Simulation summary

Q: What does vdW-DF-cx give for ordered W0.75Mo0.25S2 [Imm2, No. 44] (uniaxially strained by +2% along [100])?
A: The harmonic average of the effective mass of holes over crystal directions is 0.620 m_e.

Q: What does r²SCAN give for MnZnSb2O7 [C2] (-1.6% uniaxial strain along [010])?
A: The largest atomic spin magnetic moment is 4.537 μB, the E(ε) − E(0) is 0.482 meV per atom and the uniaxial tensile stress (negative in compression) is -0.494 GPa.